First-principles data

Calculations on a C atom (in C5H14InO; bonded to 3 H and In; one of 2 alike) of reacted InMe2(OiPr) (turned into C5H14InO (with H from the slab, on O)) on SiO2(101) (α-cristobalite, single SiOH: 4.9 nm⁻²) (at a coverage of 0.61/nm²) with PBEsol ΔSCF on r²SCAN+rVV10 geometries (remark: its lab check passed, but had no case like this; other products may be lower) yield a C 1s core-level binding energy (CLBE, from the surface's pre-adsorption vacuum level, aligned to one measured peak) of 289.60 eV.